Simulation summary

intermetallic Fe2CoPdNi2, (100)-cut slab, about 11 Å thick (on the ordered crystal's own axes) by BLYP => mean density of states in a window of roughly ±0.2 eV centred on EF 0.998 states/eV per atom, spin polarisation of the electronic states near the Fermi level -66.84 %, max. atomic spin moment ms 3.072 Bohr magnetons
rhombohedral Ni3C, Ir_Ni defect, 1 in 24 by HSE => ΔE_sub 0.32 eV
Zn2SnSiO6 in C2, monoclinic, Pb_Sn defect, 1 in 4 by SCAN0 => calculated maximum gap around the Fermi energy 4.125 eV, calculated gap between the highest occupied and lowest unoccupied levels 4.125 eV
intermetallic TiRuRhZn, (110)-cut slab, about 9 Å thick, with Ag for the outermost Rh by HSE => mean density of states in a window of roughly ±0.2 eV centred on EF 0.493 states/eV per atom
magnesium yttrium scandium selenide MgY3Sc3Se8 in R-3m, rhombohedral, Sc_i⁰ defect, 30-atom cell, from the pure elements by GGA-PBEsol => formation energy -0.51 eV
uranium cobalt silicide U2Co3Si in P63/mmc, hexagonal, (10-10) face, 8.7 Å film by GGA-PBEsol => mean distance to the closest neighbouring atom 2.451 Å, height difference between the highest and lowest nuclei in the film 7.258 Å, shortest nearest-neighbor distance 2.300 Å
radium gallium bromide RaGa2Br6 in R3, rhombohedral by rVV10 => frequency of the lowest Γ-point optical mode (negative values denote imaginary frequencies) 26.26 cm⁻¹
intermetallic Mg2ZrRh in P4mm, tetragonal, (110) face, 9.2 Å film by r²SCAN => calculated energy band gap 0.00 eV
InSnSb2 in R-3m, Mg substituting for In, 1 in 7 by SOGGA => mean density of states in a window of roughly ±0.4 eV centred on EF 0.539 states/eV per atom
intermetallic IrNiCu4Ag in Cm, monoclinic by HSE => calculated energy band gap 0.00 eV
intermetallic Zr4Zn6Al3Sn3 in Fmmm, orthorhombic by OFR2 (remark: doubtful: it includes the strain energy of another functional's geometry) => Zr2Zn3Al3–Zr2Zn3Sn3 mixing energy (Pmmm endmembers as reference) -30.78 meV atom⁻¹
intermetallic CaAg2In, (10-10)-cut slab, about 8 Å thick (on the ordered crystal's own axes) by HSE => calculated energy band gap 0.00 eV